Computed values

With r²SCAN+U, we obtain for a (0 0 1)-oriented surface of K₂Co(HPO₃)₂·2H₂O (C2/m) (terminated by H over O) a surface formation energy of 0.13 J m-2.
With r²SCAN, we obtain for a (0 1 0)-oriented surface of Ga₂SrO₄ (P2₁/c) (terminated by O over 2 O) a surface formation energy of 1.28 J m-2.
With r²SCAN, we obtain for the (001) surface of Zr3S (Cmcm) (ending in half a plane of ZrS over Zr) a surface formation energy of 1.83 J m-2.
With r²SCAN, we obtain for the (11-1) surface of α-Bi2O3 (P21/c) (ending in O over Bi, Bi, O and BiO2) a surface formation energy of 0.36 J m-2.
Calculations on a (0 0 1)-oriented surface of MgN₃H₁₃B₂ (P2₁/c) (terminated by N (out of NH) over a half layer of H, H (out of NH) and HB) with r²SCAN+rVV10 yield a surface formation energy of 0.45 J m-2.
Calculations on a (1 0 0)-oriented surface of Sc₄O₄S₃ (Amm2) (terminated by a half layer of ScOS over ScO) with r²SCAN yield a surface formation energy of 0.96 J m-2.
Calculations on the (011) surface of C12H12BIN8Pb (P-1) (ending in I (out of CNH3I) over H, Pb, C (out of C2H), N, half a plane of H, CH (out of C2H), NH, C, C2N, CNH3 (out of CNH3I) and CH) with r²SCAN+rVV10 yield a surface formation energy of 0.20 J m-2.
Calculations on the (11-20) surface of Nd3CuSnS7 (P63) (ending in Nd over half a plane of Nd and 2 S) with r²SCAN yield a surface formation energy of 0.86 J m-2.
Calculations on the (001) surface of Sr2RhN (P4/mmm) (ending in half a plane of Rh over Sr2N) with r²SCAN+rVV10 yield a surface formation energy of 1.22 J m-2.
With r²SCAN, we obtain for the (001) surface of Pb2NbO2(SeO3)2Cl (P21) (ending in Cl over Pb and O) a surface formation energy of 0.33 J m-2.
Calculations on a (0 0 1)-oriented surface of CuAg₂SbS₄ (I4̄2m) (terminated by a half layer of Ag over 2 S) with r²SCAN yield a surface formation energy of 0.38 J m-2.
With r²SCAN, we obtain for a (1 3 1)-oriented surface of Ir₂Sr₃C (C2/c) (terminated by Sr (out of Ir2Sr3C) over Sr2Ir2C (out of Ir2Sr3C) and Ir2Sr3C) a surface formation energy of 0.76 J m-2.
With r²SCAN, we obtain for a (2 1 0)-oriented surface of ScSi (Pnma) (terminated by Si over Sc) a surface formation energy of 1.28 J m-2.
Calculations on a (101̄1)-oriented surface of hexagonal PuH₃ (P6₃/mmc) (terminated by H over 2 H) with r²SCAN yield a surface formation energy of 1.14 J m-2.
With r²SCAN, we obtain for a (1 1 1)-oriented surface of α-Sr (terminated by Sr over Sr) a surface formation energy of 0.31 J m-2.
Calculations on a (1 0 1)-oriented surface of ZrSc₂N (Immm) (terminated by Sc over ZrN) with r²SCAN yield a surface formation energy of 1.77 J m-2.